Simulation summary

Q: What does scalar-relativistic Hartree-Fock give for a free pair of neutral sodium and xenon atoms (lowest electronic state found, relative to the separate atoms) (remark: not checked against measurements)?
A: The interaction energy (0.6 Å apart) is 683.1 eV, the interaction energy (0.7 Å apart) is 429.8 eV, the interaction energy (0.8 Å apart) is 268.7 eV, the interaction energy (0.9 Å apart) is 169.2 eV, the interaction energy (1 Å apart) is 110.1 eV and the interaction energy (1.1 Å apart) is 74.58 eV.

Q: What does scalar-relativistic Hartree-Fock give for a free pair of neutral cobalt and lead atoms (lowest electronic state found, relative to the separate atoms) (remark: not checked against measurements; lacks spin-orbit coupling, which matters here)?
A: The interaction energy (1 Å apart) is 196.7 eV, the interaction energy (1.1 Å apart) is 129.0 eV, the interaction energy (1.2 Å apart) is 85.43 eV, the interaction energy (1.3 Å apart) is 56.93 eV, the interaction energy (1.4 Å apart) is 37.63 eV and the interaction energy (1.5 Å apart) is 25.16 eV.

Task: estimate the scalar-relativistic ωB97M-V result for a free pair of neutral helium and yttrium atoms (lowest electronic state found, relative to the separate atoms) (remark: not checked against measurements).
Answer: interaction energy (1.3 Å apart) 7.309 eV, interaction energy (1.4 Å apart) 4.914 eV, interaction energy (1.5 Å apart) 3.303 eV, interaction energy (1.6 Å apart) 2.236 eV, interaction energy (1.8 Å apart) 1.088 eV and interaction energy (2 Å apart) 0.614 eV

Task: estimate the scalar-relativistic CCSD(T) result for a free pair of neutral lithium and cesium atoms (lowest electronic state found, relative to the separate atoms) (remark: not checked against measurements).
Answer: interaction energy (0.1 Å apart) 10933.8 eV, interaction energy (0.125 Å apart) 7570.4 eV, interaction energy (0.15 Å apart) 5544.1 eV, interaction energy (0.2 Å apart) 3285.7 eV, interaction energy (0.25 Å apart) 2081.4 eV and interaction energy (0.3 Å apart) 1383.5 eV

Task: estimate the scalar-relativistic r2SCAN result for a free pair of neutral boron and barium atoms (lowest electronic state found, relative to the separate atoms) (remark: not checked against measurements).
Answer: interaction energy (1 Å apart) 62.48 eV, interaction energy (1.1 Å apart) 40.99 eV, interaction energy (1.2 Å apart) 26.53 eV, interaction energy (1.3 Å apart) 17.06 eV, interaction energy (1.4 Å apart) 10.89 eV and interaction energy (1.5 Å apart) 6.783 eV

Task: estimate the scalar-relativistic LDA result for an isolated pair of neutral B and Hf atoms (lowest electronic state found, relative to the separate atoms) (remark: not checked against measurements).
Answer: interaction energy (0.15 Å apart) 10609.4 eV, interaction energy (0.2 Å apart) 5841.2 eV, interaction energy (0.25 Å apart) 3537.2 eV, interaction energy (0.3 Å apart) 2299.2 eV, interaction energy (0.35 Å apart) 1557.7 eV and interaction energy (0.4 Å apart) 1081.5 eV

Task: estimate the scalar-relativistic CCSD(T) result for an isolated pair of neutral Na and I atoms (lowest electronic state found, relative to the separate atoms) (remark: not checked against measurements).
Answer: interaction energy (2 Å apart) -0.266 eV and interaction energy (2.2 Å apart) -2.064 eV

Task: estimate the scalar-relativistic PBE0 result for a free pair of neutral antimony and thallium atoms (lowest electronic state found, relative to the separate atoms) (remark: not checked against measurements; lacks spin-orbit coupling, which matters here).
Answer: interaction energy (1.2 Å apart) 145.4 eV, interaction energy (1.3 Å apart) 93.80 eV, interaction energy (1.4 Å apart) 60.89 eV, interaction energy (1.5 Å apart) 39.63 eV, interaction energy (1.6 Å apart) 25.73 eV and interaction energy (1.8 Å apart) 10.47 eV

Q: What does scalar-relativistic PBE0 give for a free pair of neutral fluorine and magnesium atoms (lowest electronic state found, relative to the separate atoms) (remark: not checked against measurements)?
A: The interaction energy (1.5 Å apart) is -3.480 eV.

Task: estimate the scalar-relativistic CCSD(T) result for a free pair of neutral hydrogen and potassium atoms (lowest electronic state found, relative to the separate atoms) (remark: not checked against measurements).
Answer: interaction energy (1.3 Å apart) 2.397 eV, interaction energy (1.4 Å apart) 1.194 eV, interaction energy (1.5 Å apart) 0.271 eV, interaction energy (1.6 Å apart) -0.424 eV and interaction energy (1.8 Å apart) -1.302 eV

Q: What does scalar-relativistic ωB97M-V give for an isolated pair of neutral Be and As atoms (lowest electronic state found, relative to the separate atoms) (remark: not checked against measurements)?
A: The interaction energy (1.4 Å apart) is 5.084 eV, the interaction energy (1.5 Å apart) is 2.596 eV, the interaction energy (1.6 Å apart) is 0.975 eV, the interaction energy (1.8 Å apart) is -0.580 eV and the interaction energy (2 Å apart) is -0.935 eV.

Task: estimate the scalar-relativistic LDA result for a free pair of neutral iron and technetium atoms (lowest electronic state found, relative to the separate atoms) (remark: not checked against measurements).
Answer: interaction energy (1.2 Å apart) 28.23 eV, interaction energy (1.3 Å apart) 13.32 eV, interaction energy (1.4 Å apart) 4.653 eV, interaction energy (1.5 Å apart) -0.113 eV, interaction energy (1.6 Å apart) -2.559 eV and interaction energy (1.8 Å apart) -4.213 eV

Q: What does scalar-relativistic MP2 give for a free pair of neutral copper and bismuth atoms (lowest electronic state found, relative to the separate atoms) (remark: not checked against measurements)?
A: The interaction energy (0.8 Å apart) is 520.8 eV, the interaction energy (0.9 Å apart) is 322.9 eV and the interaction energy (1 Å apart) is 201.8 eV.

Task: estimate the scalar-relativistic ωB97M-V result for a free pair of neutral phosphorus and rubidium atoms (lowest electronic state found, relative to the separate atoms) (remark: not checked against measurements).
Answer: interaction energy (1.1 Å apart) 78.94 eV, interaction energy (1.2 Å apart) 52.39 eV, interaction energy (1.3 Å apart) 34.63 eV, interaction energy (1.4 Å apart) 22.89 eV, interaction energy (1.5 Å apart) 15.18 eV and interaction energy (1.6 Å apart) 10.11 eV

Task: estimate the scalar-relativistic PBE0 result for a free pair of neutral scandium and tungsten atoms (lowest electronic state found, relative to the separate atoms) (remark: not checked against measurements).
Answer: interaction energy (0.3 Å apart) 8775.5 eV, interaction energy (0.35 Å apart) 5854.8 eV, interaction energy (0.4 Å apart) 4007.6 eV, interaction energy (0.45 Å apart) 2798.6 eV, interaction energy (0.5 Å apart) 2004.0 eV and interaction energy (0.6 Å apart) 1098.5 eV

Task: estimate the scalar-relativistic MP2 result for a free pair of neutral neon and vanadium atoms (lowest electronic state found, relative to the separate atoms) (remark: not checked against measurements).
Answer: interaction energy (1.5 Å apart) 5.027 eV, interaction energy (1.6 Å apart) 3.141 eV, interaction energy (1.8 Å apart) 1.260 eV, interaction energy (2 Å apart) 0.554 eV, interaction energy (2.2 Å apart) 0.284 eV and interaction energy (2.4 Å apart) 0.168 eV